Simulation summary

Calculations on Hf3ZrPd4Ge4 [Cm] with HSE06 (remark: doubtful: it includes the strain energy of another functional's geometry) yield an excess enthalpy over a mechanical mixture of P63mc ZrPdGe and P63mc HfPdGe of -0.783 meV atom⁻¹.